Simulation summary

| formula | symmetry | system | method | electron affinity [eV] |
|---|---|---|---|---|
| ilmenite-type MgGeO3(10-11) | R-3 | 12.3 Å film | DFT-HSE06 | 2.8 |